Computed values

[HSE06] orthorhombic CN₃V₂W₂ (Fmm2), point defect P_{N} (next to 4 V and 2 W), 1 in 9: substitutional energy = 2.2 eV
[r2SCAN+D3(BJ)-ATM] Ir4CuGa3 (I4/mmm), neutral Cu-on-Ga antisite (8-fold site), 32-atom cell, from the pure elements: E_form = 1.8 eV
[PBEsol] trigonal Al₂As₂InSb (P3m1), point defect Sn_{As} (site 3 of 4), 1 in 12: substitutional energy = 1.5 eV
[PBEsol] quaternary Heusler MnRhCoSn (F-43m), (110) surface, 6.4 Å film: surface energy = 1.8 J m⁻²
[LDA] monoclinic Br₆CdV₂ (C2/m) (remark: not the ground state): electron effective mass m* = 0.41 m₀
[r2SCAN] triclinic Cu₄Mg₂S₂SbSi₂Te₅ (P1), middle pair: energy of the pair relative to the two isolated defects = -0.079 eV
[PBEsol] Co4IrPtCu4Al6 (Fmm2): heat of formation = -0.4 eV/atom
[vdW-DF2] orthorhombic Al₆CoNi₆Pt₂Ru (Imm2): density of electronic states g(E) within roughly 0.4 eV on either side of the Fermi level = 0.622 states/eV per atom
[HSE06] α-Al₂O₃ (R-3c), point defect P_{Al}, 1 in 16: substitutional energy = 7.5 eV
[PBEsol] tetragonal NiO₆Ta₂ (P4₂/mnm), point defect Ti_{Ni}, 1 in 4: substitutional energy = -4.8 eV
[HSE06] Sr5SSe4 (I4/mmm), (100) surface, 8.7 Å film: EA = 2.0 eV
[PBEsol] tetragonal Pd₂VZn (P4/mmm), (110)-oriented surface, 5.8 Å film: vacuum work function = 4.6 eV
[r2SCAN] hexagonal CaLa₃Te₄ (P6₃/mmc), point defect Laᵢ (q = 0), 64-atom cell: density of electronic states g(E) within roughly 0.4 eV on either side of the Fermi level = 0.624 states/eV per atom
[PET-MAD-S 1.6 (machine-learned potential)] tetragonal AgBaSb (I4₁md): heat of formation = -0.9 eV/atom
[HISS] Zr3NbAl2C2 (P3m1): density of electronic states g(E) within roughly 0.4 eV on either side of the Fermi level = 0.269 states/eV per atom
[AM05] orthorhombic BaSiSr (Pnma), point defect Ca_{Ba}, 1 in 8 (remark: doubtful: the k-points may have missed a band edge, or a crossing of bands): theoretical gap between the highest occupied and lowest unoccupied levels = 0.025 eV